indium zinc oxide (amorphous, 5 In per 1 Zn), O atom (bonded to 4 In at 2.18 to 2.31 Å), no defects, quench #4; r2SCAN with semicore states (remark: such values missed their lab check; a learned potential made the glass); C_Q (e²qQ/h) of ¹⁷O: -0.95 MHz